First-principles data

With r2SCAN ΔSCF, we obtain for a vacancy–H defect pair (Va<sub>B</sub>–H<sub>i</sub>) in c-boron nitride (charge -2, atom: B with 4 N at 1.48 to 1.61 Å, 2.5 Å from the defect) (remark: such values missed their lab check, which had only other elements) a B 1s XPS chemical shift relative to the defect-free host of -1.71 eV, an initial-state term of ΔE<sub>B</sub>(B 1s) (defective minus perfect crystal) of -1.73 eV and a final-state contribution to the B 1s core-level shift relative to the perfect crystal of 0.02 eV.
With PBEsol ΔSCF on r2SCAN+rVV10 geometries, we obtain for a B atom (in BCl2; bonded to 2 Cl, and to Si of the surface) of reacted BCl3 (split into BCl2 (on Si) and Cl (on Si)) on bare Si(100), with buckled dimers (p(2×2)) (coverage 0.85 per nm²) (remark: not checked against measurements; other products may be lower; less sure, as electrons probably drifted into a level that the hole pulls down) a ΔBE(B 1s) vs. gas-phase BCl<sub>3</sub> (reference B bonded to 3 Cl) of -3.77 eV.
With HSE06 ΔSCF on r2SCAN+rVV10 geometries, we obtain for a B atom (bonded to 3 Br, and to O of the surface) of intact adsorbed BBr3 on hydroxylated α-Al2O3(0001), with 15.3 bridging OH per nm² (coverage 0.73 per nm²) (remark: not checked against measurements; a bond of the surface opens) a ΔBE(B 1s) vs. gas-phase BBr<sub>3</sub> (reference B bonded to 3 Br) of -2.44 eV.